{"formula": "a-InZnO (In:Zn = 2:1)", "case": "Zn atom (bonded to 4 O; 3.46 Å from the defect) at an O vacancy holding two H (charge 0; as two H on metals; the missing O was bonded to 4 In; nearest metals In at 2.1 Å, In at 2.3 Å, In at 2.4 Å, In at 2.8 Å and Zn at 3.7 Å)", "xc": "r2SCAN meta-GGA", "remark": "such values missed their lab check; a learned potential made the glass", "C_Q(⁶⁷Zn) [MHz]": 19.2, "electric-field-gradient (EFG) asymmetry η": 0.41}
{"formula": "amorphous In-Ga-Zn oxide (In:Ga:Zn = 2:1:3)", "case": "Zn atom (bonded to 5 O at 1.94 to 2.30 Å), defect-free, quenched sample 4", "xc": "HSE06 on r²SCAN geometries", "remark": "such values missed their lab check; a learned potential made the glass", "C_Q(⁶⁷Zn) [MHz]": -20.0}
{"formula": "a-GaZnO (Ga:Zn = 1:2)", "case": "Zn atom (bonded to 4 O at 1.93 to 2.02 Å), undefected host, quenched structure no. 7", "xc": "HSE06 on r²SCAN geometries", "remark": "such values missed their lab check; a learned potential made the glass", "C_Q(⁶⁷Zn) [MHz]": -15.1}
{"formula": "a-GaZnO (Ga:Zn = 2:1)", "case": "Zn atom (bonded to 5 O; 3.62 Å from the defect) at interstitial H (charge +1; as a hydroxyl; nearest metals Ga at 2.5 Å, Ga at 2.6 Å, Ga at 2.7 Å, Zn at 2.9 Å and Ga at 2.9 Å)", "xc": "r2SCAN meta-GGA", "remark": "such values missed their lab check; a learned potential made the glass; includes a lasting rearrangement of the glass; the sign means little, as η is near 1", "C_Q(⁶⁷Zn) [MHz]": -25.2, "electric-field-gradient (EFG) asymmetry η": 0.99}
{"formula": "a-InZnO (In:Zn = 1:2)", "case": "Zn atom (bonded to 5 O; to 4 O without the defect; 2.68 Å from the defect) at an O vacancy holding two H (charge +2; as one H on metal and a hydroxyl; the missing O was bonded to 2 In and 2 Zn; nearest metals Zn at 1.9 Å, In at 2.4 Å, Zn at 2.7 Å, In at 2.7 Å and Zn at 3.1 Å)", "xc": "HSE06 on r²SCAN geometries", "remark": "such values missed their lab check; a learned potential made the glass; the sign means little, as η is near 1", "C_Q(⁶⁷Zn) [MHz]": -23.6}
{"formula": "amorphous In-Ga-Zn oxide (In:Ga:Zn = 1:1:2)", "case": "Zn atom (bonded to 4 O and 1 H; to 4 O without the defect; 1.74 Å from the defect) at an O vacancy holding two H (charge +2; as one H on metal and a hydroxyl; the missing O was bonded to 1 In, 1 Ga and 2 Zn; nearest metals Zn at 2.0 Å, Zn at 2.0 Å, In at 2.2 Å, Ga at 2.4 Å and Zn at 3.4 Å)", "xc": "LAK on r²SCAN geometries", "remark": "such values missed their lab check; a learned potential made the glass", "C_Q(⁶⁷Zn) [MHz]": 10.2}
{"formula": "amorphous In-Ga-Zn-O (In:Ga:Zn = 2:1:2)", "case": "Zn atom (neighbours O at 1.90, 1.92 and 1.94 Å; nearest metal Zn at 2.77 Å; 2.52 Å from the defect) at an O vacancy (charge +2; the missing O was bonded to 2 In and 1 Zn; nearest metals In at 2.2 Å, In at 2.3 Å, Zn at 2.5 Å, Zn at 2.9 Å and Ga at 3.5 Å)", "xc": "r2SCAN meta-GGA", "remark": "such values missed their lab check; a learned potential made the glass", "C_Q(⁶⁷Zn) [MHz]": 51.8, "electric-field-gradient (EFG) asymmetry η": 0.12}
{"formula": "amorphous In-Ga-Zn-O (In:Ga:Zn = 2:1:1)", "case": "Zn atom (bonded to 4 O; 3.54 Å from the defect) at an O vacancy (charge 0; the missing O was bonded to 2 In, 1 Ga and 1 Zn; nearest metals Ga at 2.2 Å, Zn at 2.2 Å, In at 2.3 Å, In at 2.6 Å and In at 3.0 Å)", "xc": "r2SCAN meta-GGA", "remark": "such values missed their lab check; a learned potential made the glass; includes a lasting rearrangement of the glass", "C_Q(⁶⁷Zn) [MHz]": 18.8, "electric-field-gradient (EFG) asymmetry η": 0.46}
{"formula": "amorphous In-Ga-Zn-O (In:Ga:Zn = 1:3:6)", "case": "Zn atom (bonded to 4 O; 3.97 Å from the defect) at interstitial H (charge -1; as a hydroxyl; nearest metals Zn at 2.6 Å, Zn at 2.7 Å, Zn at 2.9 Å, Ga at 3.0 Å and In at 3.2 Å)", "xc": "r2SCAN meta-GGA", "remark": "such values missed their lab check; a learned potential made the glass; it may ionize in a larger cell; metals trap two of the electrons, and in HSE06 such forms are almost never as stable as charge +1", "C_Q(⁶⁷Zn) [MHz]": 27.2, "electric-field-gradient (EFG) asymmetry η": 0.75}
{"formula": "a-GaZnO (Ga:Zn = 1:5)", "case": "Zn atom (bonded to 4 O; 2.57 Å from the defect) at interstitial H (charge -1; as a hydroxyl; nearest metals Zn at 2.3 Å, Zn at 2.3 Å, Zn at 2.4 Å, Zn at 2.6 Å and Zn at 2.9 Å)", "xc": "r2SCAN meta-GGA", "remark": "such values missed their lab check; a learned potential made the glass; it may ionize in a larger cell; metals trap two of the electrons, and in HSE06 such forms are almost never as stable as charge +1; includes a lasting rearrangement of the glass", "C_Q(⁶⁷Zn) [MHz]": 11.4, "electric-field-gradient (EFG) asymmetry η": 0.66}
{"formula": "a-GaZnO (Ga:Zn = 1:1)", "case": "Zn atom (bonded to 3 O; to 4 O without the defect; 1.69 Å from the defect) at an O vacancy with one H 2.4 Å away (charge -1; as H on metal; the missing O was bonded to 1 Ga and 2 Zn; the metals nearest to the vacant site are Ga at 1.4 Å, Zn at 1.6 Å, Zn at 1.7 Å, Ga at 3.3 Å and Ga at 3.4 Å)", "xc": "LAK on r²SCAN geometries", "remark": "such values missed their lab check; a learned potential made the glass; metals trap two of the electrons", "C_Q(⁶⁷Zn) [MHz]": -18.4}
{"formula": "amorphous In-Ga-Zn-O (In:Ga:Zn = 2:3:1)", "case": "Zn atom (bonded to 5 O at 2.02 to 2.17 Å), undefected host, quenched structure no. 5", "xc": "HSE06 on r²SCAN geometries", "remark": "such values missed their lab check; a learned potential made the glass", "C_Q(⁶⁷Zn) [MHz]": -9.1}
{"formula": "a-InZnO (In:Zn = 1:3)", "case": "Zn atom (bonded to 4 O at 1.90 to 2.05 Å) (the lower in coupling of 2 such), undefected host, quenched structure no. 6", "xc": "r2SCAN meta-GGA", "remark": "such values missed their lab check; a learned potential made the glass", "C_Q(⁶⁷Zn) [MHz]": 17.1, "electric-field-gradient (EFG) asymmetry η": 0.19}
{"formula": "a-InZnO (In:Zn = 1:5)", "case": "Zn atom (bonded to 4 O; 2.54 Å from the defect) at interstitial H (charge +1; as a hydroxyl; nearest metals Zn at 2.4 Å, Zn at 2.5 Å, Zn at 2.5 Å, Zn at 2.6 Å and In at 2.7 Å)", "xc": "r2SCAN meta-GGA", "remark": "such values missed their lab check; a learned potential made the glass", "C_Q(⁶⁷Zn) [MHz]": 14.7, "electric-field-gradient (EFG) asymmetry η": 0.79}
{"formula": "amorphous In-Ga-Zn-O (In:Ga:Zn = 3:2:1)", "case": "Zn atom (bonded to 5 O at 1.96 to 2.47 Å), undefected host, quenched structure no. 4", "xc": "r2SCAN meta-GGA", "remark": "such values missed their lab check; a learned potential made the glass", "C_Q(⁶⁷Zn) [MHz]": 12.6, "electric-field-gradient (EFG) asymmetry η": 0.41}
{"formula": "amorphous In-Ga-Zn oxide (In:Ga:Zn = 1:3:2)", "case": "Zn atom (bonded to 4 O; 3.65 Å from the defect) at an O vacancy (charge +2; the missing O was bonded to 3 Ga; nearest metals Ga at 1.9 Å, Ga at 2.1 Å, Ga at 2.4 Å, Ga at 3.3 Å and Ga at 3.3 Å)", "xc": "r2SCAN meta-GGA", "remark": "such values missed their lab check; a learned potential made the glass; includes a lasting rearrangement of the glass", "C_Q(⁶⁷Zn) [MHz]": 19.7, "electric-field-gradient (EFG) asymmetry η": 0.52}
{"formula": "non-crystalline InGaZnO4 formed by cooling at 3 kelvin per picosecond", "case": "Zn atom (with a share of the trapped electrons; neighbours O at 1.98, 2.01 and 2.08 Å; nearest metal Ga at 2.50 Å; 1.42 Å from the defect) at an O vacancy with one H 2.4 Å away (charge -1; as H on metal; the missing O was bonded to 2 Ga and 1 Zn; the metals nearest to the vacant site are Zn at 1.4 Å, Ga at 1.4 Å, Ga at 2.0 Å, Zn at 3.4 Å and Zn at 3.7 Å)", "xc": "r2SCAN meta-GGA", "remark": "such values missed their lab check; a learned potential made the glass; it may ionize in a larger cell; metals trap two of the electrons, and in HSE06 such forms are almost never as stable as charge +1", "C_Q(⁶⁷Zn) [MHz]": -13.3, "electric-field-gradient (EFG) asymmetry η": 0.22}
{"formula": "a-InZnO (In:Zn = 1:1)", "case": "Zn atom (bonded to 4 O; 3.29 Å from the defect) (the lower in coupling of 2 such) at an O vacancy with one H 2.0 Å away (charge -1; as H on metal; the missing O was bonded to 1 In and 3 Zn; the metals nearest to the vacant site are In at 1.6 Å, Zn at 1.9 Å, Zn at 2.1 Å, Zn at 2.6 Å and Zn at 3.3 Å)", "xc": "r2SCAN meta-GGA", "remark": "such values missed their lab check; a learned potential made the glass; it may ionize in a larger cell; metals trap two of the electrons, and in HSE06 such forms are almost never as stable as charge +1", "C_Q(⁶⁷Zn) [MHz]": 18.4, "electric-field-gradient (EFG) asymmetry η": 0.70}
{"formula": "a-GaZnO (Ga:Zn = 5:1)", "case": "Zn atom (bonded to 5 O at 1.89 to 2.44 Å), undefected host, quenched structure no. 3", "xc": "HSE06 on r²SCAN geometries", "remark": "such values missed their lab check; a learned potential made the glass", "C_Q(⁶⁷Zn) [MHz]": -29.3}
{"formula": "a-InZnO (In:Zn = 5:1)", "case": "Zn atom (bonded to 3 O; to 4 O without the defect; 2.40 Å from the defect) at interstitial H (charge -1; as a hydroxyl; nearest metals Zn at 2.4 Å, In at 2.6 Å, In at 2.6 Å, In at 2.7 Å and In at 2.9 Å)", "xc": "r2SCAN meta-GGA", "remark": "such values missed their lab check; a learned potential made the glass; metals trap two of the electrons, and in HSE06 such forms are almost never as stable as charge +1; includes a lasting rearrangement of the glass", "C_Q(⁶⁷Zn) [MHz]": -8.1, "electric-field-gradient (EFG) asymmetry η": 0.64}
{"formula": "amorphous In-Ga-Zn-O (In:Ga:Zn = 1:4:1)", "case": "Zn atom (bonded to 3 O and 1 H; to 4 O without the defect; 1.80 Å from the defect) at interstitial H (charge -1; as H on metal; nearest metals Ga at 1.6 Å, Zn at 1.8 Å, Ga at 2.8 Å, Ga at 2.9 Å and Ga at 3.0 Å)", "xc": "HSE06 on r²SCAN geometries", "remark": "such values missed their lab check; a learned potential made the glass; usually not the lowest form at this charge", "C_Q(⁶⁷Zn) [MHz]": 23.6}